{"compound": "NaAlSe2", "space_group": "C2/c", "method": "HSE06", "minimum first-shell distance around Al [Å]": 2.398, "maximum first-shell bond length around aluminum [Å]": 2.402}